Computed values

[LDA+SOC] Zn2Ag2Al (I4/mmm, #139): density of states within about 0.2 eV of the Fermi level = 0.288 states/eV per atom
[PET-OMat-S (machine-learned potential)] AlB2P2As (I-4m2, #119): volume = 15.3 Å³/atom
[PBEsol] Be2Hg2ZnS5 (I-4m2, #119): calculated band gap = 1.01 eV
[HSE06] KScIn2Br6 (R3): bulk modulus = 12 GPa
[PBEsol+D3] magnesium thiogallate (P-42m, #111): elastic constant C33 = 64.05 GPa, elastic constant C44 = 29.26 GPa, Poisson's ratio (Hill average) = 0.298, longitudinal speed of sound in a polycrystal = 5.049 km/s, transverse speed of sound in a polycrystal = 2.707 km/s, elastic Debye temperature = 325.4 K
[MS-B86bl] IrO2 (P42/mnm): density of states within about 0.2 eV of the Fermi level = 0.487 states/eV per atom
[r²SCAN] SrMg2Rh (R3m, #160): resistivity times mean free path, ρλ (in the basal plane) = 17.55 10⁻¹⁶ Ω m², resistivity times mean free path, ρλ (along c) = 26.01 10⁻¹⁶ Ω m²
[PBEsol] KBiS2 (R3m), at 3 GPa (remark: without LO-TO splitting): highest zone-center phonon = 268 cm-1